Task: estimate the HSE06 on r²SCAN geometries result for an O atom (neighbours Ga at 1.90 Å (which has 3 O), Ga at 1.92 Å (4 O), Ga at 1.95 Å (5 O); 6.61 Å from the defect) at an O vacancy (charge +1; the missing O was bonded to 4 Ga; nearest metals Ga at 1.8 Å, Ga at 2.0 Å, Ga at 2.2 Å, Ga at 2.4 Å and Ga at 3.0 Å) in amorphous GaZnO_x (Ga/Zn = 5/1) (remark: not checked against measurements; a learned potential made the glass; this form is never the stable one in HSE06).
Answer: ¹⁷O isotropic hyperfine coupling constant -97.0 MHz, ¹⁷O hyperfine coupling A$_{xx}$ (smallest-magnitude principal value) -84.0 MHz, principal ¹⁷O hyperfine coupling constant of intermediate magnitude -85.0 MHz and ¹⁷O hyperfine coupling A$_{zz}$ (largest-magnitude principal value) -122 MHz

Q: What does r2SCAN give for an O atom (neighbours Ga at 1.85 Å (which has 4 O), Ga at 1.85 Å (3 O), In at 2.14 Å (6 O); 2.84 Å from the defect) at an O vacancy holding one H (charge 0; as H on metal; the missing O was bonded to 1 In, 1 Ga and 2 Zn; nearest metals Ga at 2.0 Å, Zn at 2.2 Å, In at 2.3 Å, Zn at 2.4 Å and In at 3.5 Å) in amorphous-phase InGaZnO$_4$ (remark: not checked against measurements; a learned potential made the glass; it may ionize in a larger cell; this form is never the stable one in HSE06)?
A: The ¹⁷O isotropic hyperfine coupling constant is -57.1 MHz, the ¹⁷O hyperfine coupling A$_{xx}$ (smallest-magnitude principal value) is -49.2 MHz, the principal ¹⁷O hyperfine coupling constant of intermediate magnitude is -49.4 MHz and the ¹⁷O hyperfine coupling A$_{zz}$ (largest-magnitude principal value) is -72.6 MHz.

Q: What does LAK on r²SCAN geometries give for an O atom (neighbours Ga at 1.84 Å (which has 4 O), Ga at 1.84 Å (3 O), Ga at 1.95 Å (6 O); 2.94 Å from the defect) at an O vacancy with one H 3.7 Å away (charge 0; as H on metal; the missing O was bonded to 3 Ga; the metals nearest to the vacant site are Ga at 1.5 Å, Zn at 2.1 Å, Ga at 2.6 Å, Ga at 3.1 Å and In at 4.0 Å) in amorphous In-Ga-Zn oxide (In:Ga:Zn = 1:4:1) (remark: not checked against measurements; a learned potential made the glass; this form is never the stable one in HSE06)?
A: The ¹⁷O isotropic hyperfine coupling constant is -50.1 MHz, the ¹⁷O hyperfine coupling A$_{xx}$ (smallest-magnitude principal value) is -35.8 MHz, the principal ¹⁷O hyperfine coupling constant of intermediate magnitude is -36.2 MHz and the ¹⁷O hyperfine coupling A$_{zz}$ (largest-magnitude principal value) is -78.3 MHz.

Q: What does r2SCAN give for an O atom (neighbours Ga at 1.87 Å (which has 4 O), Ga at 1.91 Å (3 O), In at 2.24 Å (6 O); 5.46 Å from the defect) at an O vacancy holding one H (charge 0; as H on metal; the missing O was bonded to 1 In, 2 Ga and 1 Zn; nearest metals Ga at 1.8 Å, Ga at 2.2 Å, In at 2.4 Å, Zn at 2.9 Å and Ga at 3.6 Å) in amorphous In-Ga-Zn oxide (In:Ga:Zn = 2:3:1) (remark: not checked against measurements; a learned potential made the glass; it may ionize in a larger cell; this form is never the stable one in HSE06)?
A: The ¹⁷O isotropic hyperfine coupling constant is -84.0 MHz, the ¹⁷O hyperfine coupling A$_{xx}$ (smallest-magnitude principal value) is -76.0 MHz, the principal ¹⁷O hyperfine coupling constant of intermediate magnitude is -77.0 MHz and the ¹⁷O hyperfine coupling A$_{zz}$ (largest-magnitude principal value) is -99.0 MHz.

Q: What does HSE06 on r²SCAN geometries give for an O atom (neighbours Ga at 1.97 Å (which has 5 O), Ga at 1.99 Å (4 O), In at 2.20 Å (5 O), In at 2.48 Å (5 O), In at 2.55 Å (6 O); 2.31 Å from the defect) at an O vacancy with one H 2.7 Å away (charge 0; as H on metal; the missing O was bonded to 2 In and 2 Ga; the metals nearest to the vacant site are In at 1.9 Å, Ga at 2.1 Å, In at 2.2 Å, Ga at 2.5 Å and Ga at 3.6 Å) in amorphous InGaO_x (In/Ga = 2/1) (remark: not checked against measurements; a learned potential made the glass; this form is never the stable one in HSE06)?
A: The ¹⁷O isotropic hyperfine coupling constant is -51.7 MHz, the ¹⁷O hyperfine coupling A$_{xx}$ (smallest-magnitude principal value) is -34.4 MHz, the principal ¹⁷O hyperfine coupling constant of intermediate magnitude is -35.2 MHz and the ¹⁷O hyperfine coupling A$_{zz}$ (largest-magnitude principal value) is -85.6 MHz.

Task: estimate the HSE06 on r²SCAN geometries result for an O atom (neighbours Ga at 1.85 Å (which has 4 O), Ga at 1.97 Å (4 O), Ga at 2.35 Å (5 O), In at 2.42 Å (6 O); 2.65 Å from the defect) at an O vacancy (charge +1; the missing O was bonded to 1 In and 2 Ga; nearest metals Ga at 2.0 Å, In at 2.0 Å, Ga at 2.5 Å, Ga at 3.0 Å and Ga at 3.4 Å) in amorphous InGaO_x (In/Ga = 1/2) (remark: not checked against measurements; a learned potential made the glass; this form is never the stable one in HSE06).
Answer: ¹⁷O isotropic hyperfine coupling constant -39.2 MHz, ¹⁷O hyperfine coupling A$_{xx}$ (smallest-magnitude principal value) -30.8 MHz, principal ¹⁷O hyperfine coupling constant of intermediate magnitude -31.1 MHz and ¹⁷O hyperfine coupling A$_{zz}$ (largest-magnitude principal value) -55.8 MHz

Q: What does HSE06 on r²SCAN geometries give for an O atom (neighbours Ga at 1.88 Å (which has 3 O), Ga at 1.90 Å (5 O), Zn at 2.04 Å (5 O); 3.01 Å from the defect) at an O vacancy (charge +1; the missing O was bonded to 2 Ga and 1 Zn; nearest metals Ga at 1.9 Å, Zn at 2.2 Å, Ga at 2.7 Å, Ga at 3.1 Å and Ga at 3.3 Å) in amorphous GaZnO_x (Ga/Zn = 2/1) (remark: not checked against measurements; a learned potential made the glass; this form is never the stable one in HSE06)?
A: The ¹⁷O isotropic hyperfine coupling constant is -47.9 MHz, the ¹⁷O hyperfine coupling A$_{xx}$ (smallest-magnitude principal value) is -35.9 MHz, the principal ¹⁷O hyperfine coupling constant of intermediate magnitude is -36.4 MHz and the ¹⁷O hyperfine coupling A$_{zz}$ (largest-magnitude principal value) is -71.6 MHz.

Q: What does LAK on r²SCAN geometries give for an O atom (neighbours Zn at 1.85 Å (which has 3 O), Zn at 1.98 Å (4 O), In at 2.08 Å (4 O); 2.38 Å from the defect) with the most spin in its sphere at interstitial H (charge 0; as H on metal; nearest metals Zn at 1.8 Å, In at 2.2 Å, In at 2.8 Å, In at 3.0 Å and Zn at 3.1 Å) in amorphous In-Zn oxide (In:Zn = 5:1) (remark: a learned potential made the glass; the structure isn't a minimum in HSE06; this form is never the stable one in HSE06)?
A: The ¹⁷O isotropic hyperfine coupling constant is -41.0 MHz, the ¹⁷O hyperfine coupling A$_{xx}$ (smallest-magnitude principal value) is 7.0 MHz, the principal ¹⁷O hyperfine coupling constant of intermediate magnitude is 8.0 MHz and the ¹⁷O hyperfine coupling A$_{zz}$ (largest-magnitude principal value) is -136 MHz.

Task: estimate the r2SCAN result for an O atom (neighbours In at 2.15 Å (which has 5 O), In at 2.20 Å (4 O), In at 2.22 Å (6 O), In at 2.40 Å (6 O); 3.27 Å from the defect) at an O vacancy holding one H (charge 0; as H on metal; the missing O was bonded to 2 In and 1 Ga; nearest metals In at 2.0 Å, Ga at 2.2 Å, Ga at 2.9 Å, In at 3.3 Å and In at 3.6 Å) in amorphous InGaO_x (In/Ga = 3/1) (remark: not checked against measurements; a learned potential made the glass; it may ionize in a larger cell; this form is never the stable one in HSE06).
Answer: ¹⁷O isotropic hyperfine coupling constant -102 MHz, ¹⁷O hyperfine coupling A$_{xx}$ (smallest-magnitude principal value) -93.0 MHz, principal ¹⁷O hyperfine coupling constant of intermediate magnitude -94.0 MHz and ¹⁷O hyperfine coupling A$_{zz}$ (largest-magnitude principal value) -120 MHz

Q: What does HSE06 on r²SCAN geometries give for an O atom (neighbours Ga at 1.85 Å (which has 4 O), Ga at 1.88 Å (4 O), Ga at 1.98 Å (4 O); 5.57 Å from the defect) at an O vacancy (charge +1; the missing O was bonded to 3 Ga; nearest metals Ga at 1.9 Å, Ga at 2.2 Å, Ga at 3.1 Å, Ga at 3.1 Å and Ga at 3.2 Å) in amorphous-phase Ga$_2$O$_3$ (remark: not checked against measurements; a learned potential made the glass; this form is never the stable one in HSE06)?
A: The ¹⁷O isotropic hyperfine coupling constant is -154 MHz, the ¹⁷O hyperfine coupling A$_{xx}$ (smallest-magnitude principal value) is -140 MHz, the principal ¹⁷O hyperfine coupling constant of intermediate magnitude is -140 MHz and the ¹⁷O hyperfine coupling A$_{zz}$ (largest-magnitude principal value) is -184 MHz.

Task: estimate the LAK on r²SCAN geometries result for an O atom (neighbours Ga at 2.03 Å (which has 5 O), In at 2.07 Å (4 O), In at 2.10 Å (5 O), In at 2.29 Å (6 O); 3.58 Å from the defect) at an O vacancy holding one H (charge 0; as H on metal; the missing O was bonded to 4 In; nearest metals In at 1.9 Å, In at 2.0 Å, In at 2.5 Å, In at 2.9 Å and In at 4.1 Å) in a-InGaZnO (In:Ga:Zn = 10:1:1) (remark: not checked against measurements; a learned potential made the glass; it may ionize in a larger cell; this form is never the stable one in HSE06).
Answer: ¹⁷O isotropic hyperfine coupling constant -38.1 MHz, ¹⁷O hyperfine coupling A$_{xx}$ (smallest-magnitude principal value) -29.7 MHz, principal ¹⁷O hyperfine coupling constant of intermediate magnitude -29.8 MHz and ¹⁷O hyperfine coupling A$_{zz}$ (largest-magnitude principal value) -54.8 MHz

Task: estimate the LAK on r²SCAN geometries result for an O atom (neighbours Zn at 1.83 Å (which has 2 O), Zn at 1.91 Å (4 O), Zn at 1.96 Å (4 O); 3.29 Å from the defect) at an O vacancy holding one H (charge 0; as H on metal; the missing O was bonded to 2 Ga and 2 Zn; nearest metals Zn at 2.0 Å, Zn at 2.1 Å, Ga at 2.1 Å, Ga at 2.3 Å and Zn at 3.1 Å) in a-InGaZnO (In:Ga:Zn = 1:3:6) (remark: not checked against measurements; a learned potential made the glass; this form is never the stable one in HSE06).
Answer: ¹⁷O isotropic hyperfine coupling constant -29.5 MHz, ¹⁷O hyperfine coupling A$_{xx}$ (smallest-magnitude principal value) -17.7 MHz, principal ¹⁷O hyperfine coupling constant of intermediate magnitude -18.5 MHz and ¹⁷O hyperfine coupling A$_{zz}$ (largest-magnitude principal value) -52.4 MHz